We ran harmonic transition-state theory on optB88-vdW//rev-vdW-DF2 on the reaction HCOOH* → COOH* + H* on Ru(10-15) precovered with 0.6 p-cymene per nm² (1.69 nm² cell, cymene: p-cymene) (remark: the same calculation in rev-vdW-DF2 missed its lab check on clean surfaces' barriers; the search may have missed a lower arrangement of the layer; any barrier to entering the layer is left out) and found that its log10 γ (reaction probability per gas-phase collision with the surface, no blocking by the layer, 300 °C) is 0.0.

We ran harmonic transition-state theory on RPBE//rev-vdW-DF2 on transfer of an H atom from adsorbed Mo((CH3)3CN)2(N(CH3)2)2 to the Mo(321) surface, giving Mo(CH3C(CH2)(CH3)N)((CH3)3CN)(N(CH3)2)2* + H*, with 16.2 B atoms per nm² already adsorbed (lateral cell area: 1.67 nm²) (remark: the barrier may be far too high, as the path may not begin at the reactant's lowest pose; may be too fast, as any rise to the separated fragments isn't counted) and found that its log₁₀ of the surface reaction probability per collision from the gas phase at 300 °C is -16.5.